BaSmCuO5B in P4bm
functional: r²SCAN+U
⟨q_Bader⟩(Ba): 1.59 e
⟨q_Bader⟩(Sm): 2.23 e
⟨q_Bader⟩(Cu): 1.13 e
⟨q_Bader⟩(B): 2.41 e
⟨q_Bader⟩(O): -1.47 e

CrCo5As (chromium cobalt arsenide) in P4/mmm
functional: r²SCAN
⟨q_Bader⟩(Cr): 0.77 e
⟨q_Bader⟩(Co): -0.06 e
⟨q_Bader⟩(As): -0.45 e

Tl2InVCl6 (thallium indium vanadium chloride) in P-1
functional: r²SCAN+U+rVV10
⟨q_Bader⟩(Tl): 0.77 e
⟨q_Bader⟩(In): 0.84 e
⟨q_Bader⟩(V): 1.77 e
⟨q_Bader⟩(Cl): -0.69 e

C6H4N2O6 in P21/c
functional: r²SCAN+rVV10
⟨q_Bader⟩(C): 0.36 e
⟨q_Bader⟩(H): 0.41 e
⟨q_Bader⟩(O): -0.73 e
⟨q_Bader⟩(N): 0.30 e

C14H16CuF6N8O6S2 in P-1
functional: r²SCAN+rVV10
⟨q_Bader⟩(F): -0.68 e

NiCu3Ga2 in C2/m
functional: r²SCAN
⟨q_Bader⟩(Ni): -0.33 e
⟨q_Bader⟩(Cu): -0.04 e
⟨q_Bader⟩(Ga): 0.23 e

IrTe5 (iridium telluride) in C2/m
functional: r²SCAN+rVV10
⟨q_Bader⟩(Ir): -0.37 e
⟨q_Bader⟩(Te): 0.07 e

C7H12Ag3N3O6S in P-1
functional: r²SCAN+rVV10
⟨q_Bader⟩(Ag): 0.55 e
⟨q_Bader⟩(C): 0.30 e
⟨q_Bader⟩(O): -1.32 e
⟨q_Bader⟩(N): -1.17 e
⟨q_Bader⟩(H): 0.36 e
⟨q_Bader⟩(S): 3.37 e

K2CdC2O6 in R-3m
functional: r²SCAN
⟨q_Bader⟩(K): 0.87 e
⟨q_Bader⟩(Cd): 1.47 e
⟨q_Bader⟩(C): 2.35 e
⟨q_Bader⟩(O): -1.32 e

Cu4FeSe4 (copper iron selenide) in I-42m
functional: r²SCAN
⟨q_Bader⟩(Cu): 0.44 e
⟨q_Bader⟩(Fe): 0.93 e
⟨q_Bader⟩(Se): -0.67 e

CaAlGe (calcium aluminum germanide) in P63/mmc
functional: r²SCAN
⟨q_Bader⟩(Ca): 1.35 e
⟨q_Bader⟩(Al): 1.01 e
⟨q_Bader⟩(Ge): -2.36 e

Sc2Si (scandium silicide) in P-62m
functional: r²SCAN
⟨q_Bader⟩(Sc): 1.31 e
⟨q_Bader⟩(Si): -2.61 e

Ag2InAsSe4 in P1
functional: r²SCAN+rVV10
⟨q_Bader⟩(Ag): 0.38 e
⟨q_Bader⟩(In): 1.15 e
⟨q_Bader⟩(As): 0.58 e
⟨q_Bader⟩(Se): -0.62 e

SrPdGaAl in R3m
functional: r²SCAN
⟨q_Bader⟩(Sr): 1.36 e
⟨q_Bader⟩(Pd): -1.93 e
⟨q_Bader⟩(Ga): -0.45 e
⟨q_Bader⟩(Al): 1.02 e

Ca3Bi2O7 (calcium bismuth oxide) in Cmc21
functional: r²SCAN
⟨q_Bader⟩(Ca): 1.59 e
⟨q_Bader⟩(Bi): 2.17 e
⟨q_Bader⟩(O): -1.30 e

Li6GdB3O9 in P21/c
functional: r²SCAN
⟨q_Bader⟩(Li): 0.90 e
⟨q_Bader⟩(Gd): 2.21 e
⟨q_Bader⟩(B): 2.40 e
⟨q_Bader⟩(O): -1.65 e

LaNi2Si (lanthanum nickel silicide) in P63/mmc
functional: r²SCAN
⟨q_Bader⟩(La): 1.45 e
⟨q_Bader⟩(Ni): -0.62 e
⟨q_Bader⟩(Si): -0.21 e

WIr3 intermetallic in Pmmn
functional: r²SCAN
⟨q_Bader⟩(W): 1.33 e
⟨q_Bader⟩(Ir): -0.44 e

Cs6Br2Cl3F in C2/m
functional: r²SCAN+rVV10
⟨q_Bader⟩(Cs): 0.85 e
⟨q_Bader⟩(Br): -0.82 e
⟨q_Bader⟩(Cl): -0.85 e
⟨q_Bader⟩(F): -0.90 e

C4N4S3 in Pbcn
functional: r²SCAN+rVV10
⟨q_Bader⟩(C): 0.43 e
⟨q_Bader⟩(N): -1.41 e
⟨q_Bader⟩(S): 1.31 e

BiCuZrS4 (bismuth copper zirconium sulfide) in Imma
functional: r²SCAN
⟨q_Bader⟩(Bi): 1.37 e
⟨q_Bader⟩(Cu): 0.62 e
⟨q_Bader⟩(Zr): 2.15 e
⟨q_Bader⟩(S): -1.04 e

BaSr3Cu8(BO3)8 in P222
functional: r²SCAN+U
⟨q_Bader⟩(Ba): 1.66 e
⟨q_Bader⟩(Sr): 1.69 e
⟨q_Bader⟩(Cu): 1.18 e
⟨q_Bader⟩(B): 2.41 e
⟨q_Bader⟩(O): -1.48 e

Sc5Zn4Ga in P4/mmm
functional: r²SCAN
⟨q_Bader⟩(Sc): 1.43 e
⟨q_Bader⟩(Zn): -1.42 e
⟨q_Bader⟩(Ga): -1.50 e

Y8AsP3Se4 in R-3m
functional: r²SCAN
⟨q_Bader⟩(Y): 1.78 e
⟨q_Bader⟩(As): -1.97 e
⟨q_Bader⟩(P): -2.07 e
⟨q_Bader⟩(Se): -1.52 e